Computed values

formula; symmetry; case; theory; result
CaZn2Al2Ge2; P-3m1; -; phonons alone in r2SCAN, at 300 K; mean free path of electrons at 300 K in r2SCAN 28.3 nm
KScC2N4; Pbcn, No. 60; temperature: 300; Boltzmann equation in PET-MAD, on a structure that the potential relaxed and DFT didn't; "share of the lattice thermal conductivity that is tunnelling between modes at 300 K by the Boltzmann equation in a learned potential 29.08 %; share of the heat-carrying phonons' scattering that is by four-phonon collisions at 300 K by the Boltzmann equation in a learned potential 32.2 %; free path beyond which half of the heat is carried at 300 K by the Boltzmann equation in a learned potential 4.0 nm; lattice thermal conductivity along a at 300 K by the Boltzmann equation in a learned potential 1.52 W/(m K); lattice thermal conductivity along b at 300 K by the Boltzmann equation in a learned potential 1.63 W/(m K); lattice thermal conductivity along c at 300 K by the Boltzmann equation in a learned potential 2.09 W/(m K)"
orthorhombic AgSCN; -; -; hybrid DFT (HSE06); theoretical least direct gap 3.55 eV
LiIn3Se4; Pm-3m, No. 221; -; anisotropic Eliashberg theory in r2SCAN; superconducting temperature by anisotropic Eliashberg theory in r2SCAN 1.3 K